DFT (PBEsol) gives ZrSe2 (space group P2_1/c, no. 14) a ΔE relative to P42/nmc of -175.8 meV atom⁻¹. DFT (PBEsol) predicts that rutile (TiO2) has a ΔE relative to P42/nmc of -95.94 meV atom⁻¹.